DFT results

Task: estimate the rev-vdW-DF2 result for RbAs4N3O6 in P6/mmm (on the lattice of KAs4N3O6).
Answer: absorption edge at α = 10 μm⁻¹ 3.749 eV, reflectivity R(λ = 589 nm) 13.36 %, refractive index at a wavelength of 589 nm 2.152, Im(ñ) at 589 nm 0.000, refractive index at a wavelength of 193 nm 1.917 and Im(ñ) at 193 nm 1.523

Q: What does WC give for HfCrAu6 in P4/mmm, no. 123 (remark: not the ground state)?
A: The electronic density of states near the Fermi level (within about 0.2 eV) is 0.617 states/eV per atom, the spin polarisation of the electronic states near the Fermi level is 2.32 % and the maximum local spin moment is 3.805 μB.

Task: estimate the RPA@r2SCAN result for HfInS2 in R-3m, no. 166.
Answer: enthalpy of formation -1.30 eV/atom

Task: estimate the WC result for MgCd2SeTe2 in Immm, no. 71.
Answer: electronic density of states near the Fermi level (within about 0.2 eV) 0.280 states/eV per atom

Task: estimate the DFT (r2SCAN) result for K3SbO4 in P-43n (-3% biaxial strain in the (001) plane).
Answer: calculated minimum direct energy gap 3.433 eV

Q: What does MACE-MPA-0 (machine-learned potential) give for La4O3 in I4/mmm, no. 139 (remark: without LO-TO splitting)?
A: The ω_max(Γ) is 293 cm-1.

Q: What does hybrid DFT (HSE06) give for Be2Mg3Se2Te3 in R3m, no. 160 (under biaxial strain of +2% in the (0001) plane, other dimensions fixed)?
A: The calculated minimum direct energy gap is 2.263 eV, the hole effective mass (harmonic mean over directions) is 0.483 m_0, the strain energy is 6.516 meV per atom and the mean in-plane stress (negative in compression) is 1.937 GPa.

Q: What does PET-OMat-S (machine-learned potential) give for Ni3In in Pm-3m, no. 221 (under +3.6% shear between [110] and [001])?
A: The strain energy is 4.849 meV per atom and the shearing stress is 3.276 GPa.

Task: estimate the hybrid DFT (HSE06) result for LuNi2 Laves phase.
Answer: electronic density of states near the Fermi level (within about 0.2 eV) 0.421 states/eV per atom, Hill-averaged shear modulus GH 45.56 GPa, Hill-averaged Young's modulus 122.6 GPa, elastic stiffness coefficient c11 172.1 GPa, elastic stiffness coefficient c12 112.3 GPa and elastic stiffness coefficient c44 60.47 GPa

Q: What does DFT (r2SCAN) give for NaAgTa2N4 in P1?
A: The lattice parameter along the a axis is 5.825 angstrom, the unit-cell edge length b is 5.833 angstrom, the cell length c is 11.56 angstrom, the theoretical density is 7.510 g/cm^3, the mean nearest-neighbour distance is 2.053 angstrom and the shortest center-to-vertex distance in the Na coordination polyhedron is 2.390 angstrom.

Task: estimate the hybrid DFT (HSE06) result for RbNaCdTe2 in Cm.
Answer: calculated Eg 2.04 eV

Task: estimate the DFT (r2SCAN) result for Rb2GeCl4 in C2/m, no. 12 (same cell size and shape as Rb2SnCl4).
Answer: mean nearest-neighbour distance 2.902 angstrom and average of the 6 shortest interatomic distances from the Ge site 2.747 angstrom

Task: estimate the SCAN0 result for Mg2AgAlS4 in Ama2, no. 40 (remark: doubtful: it includes the strain energy of another functional's geometry).
Answer: total-energy difference E − E(ordered I-42m) 40.15 meV per atom

Task: estimate the rVV10 result for Sr2InBi5 in I4/mmm, no. 139 (relaxed from Fmmm).
Answer: electronic density of states near the Fermi level (within about 0.2 eV) 0.588 states/eV per atom and E − E(I4/mmm) 0.00 meV per atom

Task: estimate the DFT (PBEsol) result for CuFeCl3I in P1, no. 1 (remark: not the ground state).
Answer: maximum local spin moment 3.538 μB

Q: What does DFT (PBEsol) give for MnFe3Co2Pt4 in Pmm2, no. 25 (same cell size and shape as MnFe3Co2Ni4) (remark: doubtful)?
A: The calculated Eg is 0.00 eV.

Task: estimate the mTASK result for PbMg2Se2Te in Immm, no. 71 (+1.5% [001] uniaxial strain).
Answer: hole effective mass (harmonic mean over directions) 0.152 m_0

Task: estimate the SevenNet-0 (machine-learned potential) result for MgGeN2 in R-3m, no. 166.
Answer: lowest zone-center optical phonon frequency (negative if imaginary) 160.0 cm-1

Task: estimate the DFT (r2SCAN) result for AuRhS2 in P2/c (on the lattice of AuCoS2).
Answer: bulk modulus B 179 GPa

Experimentally, unstrained SiC (6H, P63mc) has a band gap of 2.86 eV (300 K).
Task: estimate the hybrid DFT (HSE06) result for 87R-SiC (-1.5% [1-100] uniaxial strain).
Answer: calculated Eg 2.68 eV

Q: What does DFT (PBEsol) give for CaSc2O4 in Pnma (+4.5% uniaxial strain along [010], other dimensions held)?
A: The me* is 1.00 m_0.

Q: What does DFT (r2SCAN) give for Zr2Pt2GaAl in P-6m2, no. 187 (under +2.25% shear between [1-100] and [0001])?
A: The mean nearest-neighbour distance is 2.704 angstrom, the shortest center-to-vertex distance in the Zr coordination polyhedron is 2.945 angstrom and the longest Zr bond length in the first coordination shell is 3.015 angstrom.

Task: estimate the MACE-MPA-0 (machine-learned potential) result for RbKMoCl4Br2 in C2, no. 5 (+2.4% [001] uniaxial strain).
Answer: mean atomic volume 32.1 Å³ per atom

Q: What does N12-SX give for SrAgAl3Ga3 in P4mm?
A: The calculated Eg is 0.00 eV.